Task: estimate the DFT-HSE06 result for Cs2KRbTe2Se4 in Cm.
Answer: mixing enthalpy with respect to Cm Cs₂KRbTe₆ and Cm Cs₂KRbSe₆ -46.56 meV atom⁻¹